DFT results

We ran HSE06 on Cu4TiS4 [I-42m] and found that its calculated bandgap energy is 2.42 eV.